Calculated properties

r2SCAN+SOC gives the (100) surface of Ag7Cu2 (P-1) (9.3 Å film) (remark: doubtful: it includes the strain energy of another functional's geometry) a surface energy σ of 1.14 J/m2.
r2SCAN meta-GGA gives Ba2ZnAl (#160) a cell length a of 4.551 Å and a c lattice constant of 27.54 Å.